Computed values

With CCSD(T)//ωB97X-D3(BJ), we obtain for gaseous As2H4 (name: diarsane) an ionisation energy (vertical) of 9.06 eV and an adiabatic IP of 8.78 eV.

Calculations on Ru(EtCp) adsorbed on Ru(10-11) with rev-vdW-DF2 yield a net Bader charge of the adsorbate of 0.08 e, a work function change upon adsorption at one adsorbate per 0.93 nm² of -1.02 eV and a harmonic ν$_{max}$ of the adsorbate of 3155 cm^-1.

With r2SCAN on r2SCAN+rVV10 geometries, we obtain for a surface O atom (bonded to 3 Al; accepting an H bond from O; 2.9 Å below the adsorbate-free surface's top heavy atom) beside intact adsorbed SiMeCl3 on amorphous Al$_{2}$O$_{3}$ surface with OH at an areal density of 7.2 nm⁻² (coverage 0.90 per nm²) (remark: one small patch, and a learned potential made the glass; the surface is metastable, as it has a lower form; at best metastable, as a reacted form is lower; a bond of the surface opens) a net Bader charge of the oxygen atom in the ground state of -1.64 e and a Bader charge of O with the core hole (hole charge included) of -0.94 e.

With r2SCAN+rVV10//rev-vdW-DF2, we obtain for surface-bound CHC on the mixed Al/Ir-terminated (110) plane of IrAl (1.02 nm² cell) (remark: not checked against measurements) a mean formation energy per adsorbate at 6.8 per nm², against CH$_{4}$(g) and H$_{2}$(g) of 3.59 eV, a mean formation energy per adsorbate at 7.8 per nm², against CH$_{4}$(g) and H$_{2}$(g) of 3.73 eV, a mean formation energy per adsorbate at 8.8 per nm², against CH$_{4}$(g) and H$_{2}$(g) of 3.95 eV and a mean formation energy per adsorbate at 9.8 per nm², against CH$_{4}$(g) and H$_{2}$(g) of 4.08 eV.

Calculations on the gas-phase reaction GaCl2(Me-amd) → GaCl2 + Me-amd (Me-amd: N,N'-dimethylacetamidinato) with a collision-limit estimate on PBE0-D3(BJ) (remark: not checked against measurements) yield a log10(k∞,max/s⁻¹) at 200 °C of -23.5, a log10(k∞,max/s⁻¹) at 300 °C of -16.0 and a log10(k∞,max/s⁻¹) at 400 °C of -10.7.

With r2SCAN+rVV10, we obtain for a C atom (in CH2O; bonded to 2 H and O, and to 2 Mo of the surface) of the adsorbed product of the step OMe* → H2C=O* + H* (earlier: OMe is adsorbed alone) on pristine molybdenum (110) substrate (coverage 0.89 per nm²) (remark: the product may have lower forms) a d$_{min}$(C–H) of 1.10 Å, a maximum C–H bond length of 1.14 Å, a d_C-O of 1.43 Å, a min. C-Mo bond length (to surface) of 2.27 Å, a max. C-Mo bond length (adsorbate-substrate) of 2.44 Å and a height h above the top non-H atom of the adsorbate-free slab of 1.7 Å.

Calculations on the bcc W Σ3[1-10](77-2)/(1 1 10) ATGB with PBEsol (remark: the same calculation in r2SCAN missed its lab check) yield a grain boundary energy of 1.860 J/m2.

Calculations on the rupture of the Si–N linkage upon OH⁻ attack on Si(NH$_{2}$)$_{2}$F–NHSiH$_{3}$ (a molecular model of silicon nitride) in aqueous media (4 further explicit waters, etchant at 1 mol/L, associative path) with r2SCAN-D4/SMD//B3LYP-D4 (remark: this method missed its lab check; in ωB97M-V/SMD it lies below a neighboring minimum, so is no barrier from that side) yield a Gibbs energy ΔG at 25 °C of transition state 3 (silicon–nitrogen bond cleavage accompanied by hydrogen transfer) referenced to infinitely separated reactants of 11.2 kJ/mol.